Relaxed structures from a DFT study of I on Sb's site in Al2SbAs (P-4m2)

They can include metastable forms and reference structures, such as a clean host or a free molecule. Learned potentials proposed many of the starting structures, and made any amorphous part.

A periodic cell (Al24As12ISb11, charge +1, net moment 1 μB), relaxed in DD-RSH-CAM:
48
Lattice="-4.1789 -8.3578 -5.9181 4.1789 -8.3578 5.9181 -8.3578 4.1789 5.9181" pbc="T T T"
As -6.336 -6.284 -2.913
Al -2.122 -12.542 -1.613
Al -6.257 -8.355 -1.555
Al -6.267 -4.173 -1.594
Al -2.158 -4.193 -1.606
Al -2.075 -8.373 -1.543
Sb -4.18 -12.523 0.006
Sb -8.358 -8.358 0.012
Sb 0.014 -8.367 0.038
Sb -4.172 -8.348 0.03
Sb -8.374 -4.163 0.029
Sb -4.2 -4.179 0.034
Al -0.012 -10.508 1.583
Al -4.17 -10.444 1.601
Al -8.346 -6.271 1.591
Al -4.174 -6.264 1.617
Al -0.011 -6.249 1.574
Al -8.332 -2.066 1.596
Al -4.174 -2.094 1.609
Al 0.01 -2.215 1.686
Al 0.01 -13.911 2.13
As -6.286 -10.443 2.946
As -2.086 -10.456 2.958
As -6.269 -6.264 2.963
As -2.074 -6.263 2.962
As -10.428 -6.246 2.966
As -10.37 -2.128 3.007
As -6.258 -2.087 2.968
As -2.081 -2.058 2.971
Al -6.137 -12.549 4.205
Al 1.952 -8.381 4.179
Al -6.22 -8.353 4.311
Al -2.062 -8.361 4.298
Al -6.285 -4.178 4.322
Al -2.07 -4.179 4.309
Al -6.252 -0.003 4.321
Sb -8.353 -8.371 5.829
I -8.365 -12.496 5.889
Sb -4.139 -8.352 5.914
Sb 0.02 -8.36 5.937
Sb -4.171 -4.171 5.88
Sb -8.373 0.021 5.874
Al -0.007 -6.251 7.498
Al -4.181 -6.247 7.471
Al -4.183 -2.106 7.482
As -6.255 -6.308 8.846
As -2.109 -6.289 8.852
As -6.259 -2.084 8.857

A periodic cell (Al24As12ISb11), relaxed in DD-RSH-CAM:
48
Lattice="-4.1789 -8.3578 -5.9181 4.1789 -8.3578 5.9181 -8.3578 4.1789 5.9181" pbc="T T T"
I -4.204 -8.306 -5.082
As -2.009 -10.485 -2.817
As -6.387 -6.195 -2.844
As -2.01 -6.194 -2.806
Al -6.304 -8.342 -1.574
Al -2.049 -12.607 -1.527
Al -2.096 -8.341 -1.524
Al -6.548 -4.116 -1.492
Al -2.161 -4.101 -1.488
Sb -8.863 -4.162 -0.164
Sb -4.212 -8.344 0.021
Sb -4.343 -4.158 0.015
Sb -0.011 -4.062 0.029
Al -8.451 -6.196 1.486
Al -8.451 -2.129 1.484
Al -4.2 -2.003 1.512
Al -4.175 -10.454 1.584
Al -0.017 -10.486 1.575
Al -4.219 -6.25 1.612
Al -0.012 -6.22 1.592
Al -0.009 -14.322 2.029
Al -0.009 -2.313 1.995
As -6.316 -10.423 2.85
As -6.359 -6.263 2.9
As -6.338 -2.092 2.863
As -2.094 -10.467 2.957
As -2.097 -6.28 2.957
As -2.206 -2.134 3.059
Al 2.791 -8.399 3.954
Al -6.239 -8.378 4.238
Al -6.346 -0.002 4.218
Al -1.882 -8.38 4.314
Al -6.297 -4.17 4.255
Al -2.14 -4.238 4.378
Sb 0.418 -8.386 5.704
Sb -4.091 -8.423 5.772
Sb -4.272 0.046 5.833
Sb -8.283 -8.449 5.936
Sb -8.338 -4.166 5.943
Sb -4.251 -4.211 5.925
Sb -0.004 -4.205 5.928
Al -4.213 -6.394 7.399
Al 0.039 -6.383 7.394
Al -4.214 -2.027 7.409
As -2.102 -6.36 8.701
As -6.261 -6.357 8.807
As -6.249 -2.044 8.824
Al -2.78 -4.23 9.836
